Simulation summary

Formula  Space group  System  Method  Remark  Result
Si  P6_3/mmc, #194  B substituting for Si at the I3-type (T2) stacking fault on the (0001) plane, charge state -1, relative to its bulk site  r²SCAN (VASP)  not checked against measurements  site energy ΔE in a hexagonal (ABA) stacking environment, 1.2 Å from the central plane of the planar defect -0.016 eV; site energy at 2.0 Å from the fault center (cubic stacking) -0.049 eV; site energy at 4.3 Å from the fault center (cubic stacking) -0.050 eV; site energy ΔE in a hexagonal (ABA) stacking environment, 5.1 Å from the central plane of the planar defect -0.013 eV; site energy ΔE in a hexagonal (ABA) stacking environment, 13.8 Å from the central plane of the planar defect 0.000 eV
Ge  Fd-3m, #227  Ga substituting for Ge at an intrinsic stacking fault (ISF) on (111), charge state -1, relative to its bulk site  PBEsol on rescaled r²SCAN geometries (VASP)  not checked against measurements  site energy ΔE in a hexagonal (ABA) stacking environment, 0.4 Å from the central plane of the planar defect 0.026 eV; site energy ΔE in a hexagonal (ABA) stacking environment, 2.9 Å from the central plane of the planar defect 0.010 eV
Al3Sc  Pm-3m, #221  Ni substituting for Sc at the (111) coherent twin boundary, mirror-related twin domains, vs. its bulk position  RPBE on rescaled r²SCAN geometries (VASP)  not checked against measurements; the reference site may not be converged; a lower structure may be missing  site energy at 0.0 Å from the fault center with 12 Al neighbors -0.107 eV; site energy at 2.3 Å from the fault center with 12 Al neighbors -0.193 eV
SiC  P6_3mc, #186  H_i at the (0001) single Shockley SF (3,1), polytype 4H, Zhdanov indices listed towards the silicon face, defect charge +1, with respect to its most favourable bulk site on whichever side of the polar fault is lower in energy  r²SCAN (VASP)  not checked against measurements; a relaxation didn't converge; uncertain by about 0.005 eV from the potential step across the fault  site energy E_site for a position adjacent to 1 C and offset 5.8 Å from the middle of the fault toward the cation-polar face 0.017 eV; relative defect energy ΔE at a site neighbouring 1 C, 12.3 Å from the fault mid-plane on the anion-face side 0.001 eV; relative defect energy ΔE at a site neighbouring 1 C, 13.0 Å from the fault mid-plane on the anion-face side 0.026 eV; relative defect energy ΔE at a site neighbouring 1 C, 14.3 Å from the fault mid-plane on the anion-face side 0.013 eV